Calculations on H3PO4 attack on a Sc(OH)F(H2O)-NHSc(OH)2(H2O) cluster representing ScN with Sc–N bond rupture in aqueous medium (3 additional explicit H₂O, etchant at 1 mol L⁻¹, path starting with binding of the new group at the metal center) with ωB97M-V/C-PCM//B3LYP-D4 (remark: this method missed its lab check; includes the metal's uptake of water; the metal may hold too few waters; forms with a further bridge, which can be much lower, were left out) yield a G_rel of the reactant complex (RC) at 25 °C, with the infinitely separated reactants set to zero of -132.4 kJ/mol, a free energy of the Sc–O bond-forming transition state TS1 relative to the isolated reactants at 25 °C of -122.2 kJ/mol, a Gibbs free energy of the intermediate (bond intact, new non-water ligand on the metal) relative to the separated reactants at 25 °C of -178.3 kJ/mol, a ΔG‡ of the second TS (Sc–N scission with H transfer, 25 °C) measured from the separated reactants of -129.0 kJ/mol and a G(product complex) − G(separated reactants) at 25 °C of -240.1 kJ/mol.

With ωB97M-V/SMD//B3LYP-D4, we obtain for HCl attack on a Ga(OH)2(H2O)-AsH2 cluster representing GaAs with Ga–As bond rupture in aqueous medium (extra explicit H2O: 3, etchant: 1 mol/L, preassociated, pathway: metal binds incoming ligand first) (remark: this method missed its lab check; includes the metal's uptake of water; the metal may hold too few waters) a G_rel of the reactant complex (RC) at 25 °C, with the infinitely separated reactants set to zero of -30.0 kJ/mol, a free energy of the Ga–Cl bond-forming transition state TS1 relative to the isolated reactants at 25 °C of -11.6 kJ/mol, a relative Gibbs energy of intermediate 1 (bond intact, new group other than H2O on the metal center, 25 °C, separated reactants = 0) of -54.4 kJ/mol, a TS2 free energy referenced to the free reactants (H-transfer step, T = 25 °C) of 26.8 kJ/mol, a ΔG of the second intermediate vs. separated reactants (bond intact, new ligand other than H2O on the metal, 25 °C) of -20.0 kJ/mol and a G(product complex) − G(separated reactants) at 25 °C of -38.3 kJ/mol.

With PBE0-D3(BJ)/SMD//B3LYP-D4, we obtain for the aqueous cleavage of the In-O bond of [In(OH)3-OSi(OH)3]⁻ (a cluster model of a silicate of In) by H2O2 (keeping its O-O bond) (3 additional explicit H₂O, etchant at 1 mol L⁻¹, path starting with binding of the new group at the metal center) (remark: this method missed its lab check; includes the metal's uptake of water; the metal may hold too few waters; forms with a further bridge, which can be much lower, were left out) a G_rel of the reactant complex (RC) at 25 °C, with the infinitely separated reactants set to zero of -5.7 kJ/mol, a free energy of the In–O bond-forming transition state TS1 relative to the isolated reactants at 25 °C of -0.2 kJ/mol, a relative Gibbs energy of intermediate 1 (bond intact, new group other than H2O on the metal center, 25 °C, separated reactants = 0) of -1.3 kJ/mol, a Gibbs free energy change from the isolated reactants to the second transition state (involving 2 H transfers) at 25 °C of 14.1 kJ/mol and a ΔG of the second intermediate vs. separated reactants (bond intact, new ligand other than H2O on the metal, 25 °C) of 16.4 kJ/mol.

With LC-ωPBE-D3(BJ)/SMD//B3LYP-D4, we obtain for the aqueous cleavage of the Si-As bond of SiH2(OH)-AsH2 (a cluster model of arsenic-doped silicon) by water (helped by NH3) (3 further explicit waters, etchant at 1 mol/L, associative path) (remark: this method missed its lab check) a G_rel of the reactant complex (RC) at 25 °C, with the infinitely separated reactants set to zero of 15.6 kJ/mol, a ΔG‡(TS1) vs. separated reactants (Si–O formation + H transfer, 25 °C) of 46.6 kJ/mol, a ΔG for forming the first intermediate, an adduct, from the separate reactants at 25 °C of 38.3 kJ/mol, a G_rel(TS2) at 25 °C (Si–As bond rupture, isolated reactants = 0) of 41.8 kJ/mol, a ΔG(IM2) relative to isolated reactants (bond cleaved, new group on central atom, T = 25 °C) of 10.8 kJ/mol and a free energy of the H-transfer transition state TS3 relative to the isolated reactants at 25 °C of 23.6 kJ/mol.